* AlN(0001) terminated by NH<sub>2</sub> on 75 % and NH<sub>3</sub> on 25 % of the top-layer Al atoms, recoil ejection of NH3 from the surface, T = 0 K, supercell area 1.00 nm², one trajectory following a 2.618 eV outward normal recoil of the whole NH<sub>3</sub> species, with its N atom 0.61 Å deeper than the topmost atom and 1 N–Al bond to the surface: r2SCAN molecular dynamics (remark: may be off, as the trajectory didn't conserve energy well) rise of the NH3 (at 154.3 fs) 3.51 Å